HgLiCsSe2 (I-4m2, no. 119) was studied in HSE06, where its cell length a equals 4.412 Å, its c equals 14.89 Å, its mass density equals 5.708 g/cm³ and its average distance from each atom to its closest neighbor equals 2.913 Å.

CaSr2BaSe4 (P2/m, no. 10) was studied in PBEsol, where its enthalpy of formation equals -2.04 eV atom⁻¹.

Ag2CuSc2 (I4/mmm, no. 139) was studied in r2SCAN, where its calculated band gap equals 0.00 eV.

HfPdGe (F-43m) was studied in LDA, where its electron band mass equals 0.64 m₀.

Ti2WTaC4 (R3m, no. 160) was studied in r2SCAN, where its min. optical phonon freq. at Γ (imag. as negative) equals 83.39 cm-1.

La2MgGeO6 (R-3, no. 148) was studied in HSE06, where its calculated band gap equals 6.11 eV.

MgSe2 (Pnnm, no. 58) was studied in PET-OMAD-S (machine-learned potential), where its K_0 equals 51 GPa.

AuCs4HCl2 (P2/m, no. 10) (+1.5% uniaxial strain along [010]) was studied in HSE06, where its cell length a equals 8.608 Å, its cell parameter along the b axis equals 5.043 Å, its c equals 8.600 Å, its mass density equals 3.781 g/cm³, its average distance from each atom to its closest neighbor equals 3.478 Å and its distance from gold to the closest atom in its first coordination shell equals 3.578 Å.

Within GFN1-xTB (tight binding), HgPb3Se2Te2 (R-3m, no. 166) is found to have a min. optical phonon freq. at Γ (imag. as negative) of 53.78 cm-1.

Within PET-MAD-S 1.6 (machine-learned potential), SnCd2GeAs4 (I-42m, no. 121) is found to have a K_0 of 57 GPa.

Within r2SCAN, Hf3Sb2 (R-3m, no. 166) is found to have a min. optical phonon freq. at Γ (imag. as negative) of 38.22 cm-1.

V2ScYO8 (I-4, no. 82) was studied in r2SCAN, where its enthalpy of formation equals -3.19 eV atom⁻¹.

Al2InCu3 (P4/mmm, no. 123) was studied in PET-OMat-S (machine-learned potential) (remark: doubtful: the cell is unstable against strain in DFT), where its elastic stiffness coefficient c11 equals 90.26 GPa, its elastic stiffness coefficient c12 equals 86.93 GPa, its elastic stiffness coefficient c13 equals 78.80 GPa, its elastic stiffness coefficient c33 equals 93.89 GPa and its elastic stiffness coefficient c44 equals -33.86 GPa.

Within B3LYP, InSc2Y3N6 (P2/m, no. 10) is found to have an ω_max(Γ) of the simulation cell of 636.0 cm-1 and an enthalpy of mixing ΔH_mix from the P2/m end members Sc5InN6 and Y5InN6 of 58.90 meV per atom.

Within r2SCAN, ordered HgSe0.6Te0.4 (C2/m, no. 12) is found to have a volume of 25.7 Å^3/atom.

La4Te2Se2H3F (Cm, no. 8) was studied in PET-MAD-S 1.6 (machine-learned potential), where its VRH shear modulus G equals 37.83 GPa, its isotropic Young's modulus in the Voigt–Reuss–Hill (VRH) scheme equals 95.62 GPa, its ω_max(Γ) of the simulation cell equals 900.1 cm-1, its enthalpy of mixing ΔH_mix from the P-6m2 end members La2TeSeH2 and La2TeSeF2 equals 2.926 meV per atom, its isotropic Poisson ratio (VRH) equals 0.264 and its aggregate compressional wave velocity V_P equals 4.354 km/s.

Ba5P4 (Cmce, no. 64) (-1.5% biaxial strain in the (001) plane) was studied in DD-r²SCANH, where its calculated lowest direct bandgap equals 1.954 eV.

Within LDA, MgCaSr2O4 (I-4m2, no. 119) (remark: doubtful: it includes the strain energy of another functional's geometry) is found to have an enthalpy of mixing ΔH_mix from the I41/amd end members SrCaO2 and SrMgO2 of 24.97 meV per atom.

Within EAM (force field), Co5Zr (F-43m, no. 216) is found to have a VRH shear modulus G of 64.20 GPa, an isotropic Young's modulus in the Voigt–Reuss–Hill (VRH) scheme of 172.3 GPa, an elastic stiffness coefficient c11 of 245.2 GPa, an elastic stiffness coefficient c12 of 149.2 GPa, an elastic stiffness coefficient c44 of 78.03 GPa and an isotropic Poisson ratio (VRH) of 0.342.

Within HISS, ZnGe4O9 (C2) is found to have a min. optical phonon freq. at Γ (imag. as negative) of -95.15 cm-1.

Within HSE06, PbSn2Si (P3m1, no. 156) (remark: without LO-TO splitting) is found to have an ω_max(Γ) of 418 cm-1.

Within r²SCAN+D3(BJ), Mo3TiS6Te2 (P3m1, no. 156) (+3% biaxial strain in the (0001) plane) is found to have a min. optical phonon freq. at Γ (imag. as negative) of 17.02 cm-1.

Zn2AuCaGe (I4mm, no. 107) was studied in HSE06, where its min. optical phonon freq. at Γ (imag. as negative) equals 72.40 cm-1.

Within r2SCAN, rhombohedral perovskite potassium niobate (+0.8% biaxial strain in the (11-20) plane) is found to have a min. optical phonon freq. at Γ (imag. as negative) of 178.9 cm-1, a directionally averaged lattice thermal conductivity κ_L at 300 K of 9.000 W/m-K, a basal-plane (⊥ c) lattice thermal conductivity at T = 300 K of 9.416 W/m-K, a lattice thermal conductivity in the c direction at 300 K of 8.169 W/m-K and a Tr(κ_L)/3 at 300 K with zero isotopic mass variance of 9.056 W/m-K. When unstrained KNbO3 (orthorhombic, Amm2) is measured, the thermal conductivity is 4 W/(m K).